Simulation summary

clean Si(111)-2×2 with adatoms, band of the antisymmetric P-H stretch of PH2 bonded to Si (one mode per cell) at the reacting site after the step PH3(g) → PH2* + H* (at an adatom and the nearest rest atom (bare Si and bare Si)), simulation cell of 1.5 nm² by PBEsol (remark: not checked against measurements; the product may have lower forms; rough, from few k-points) => IR band intensity per simulation cell (sum over both field directions parallel to the surface) 38 km/mol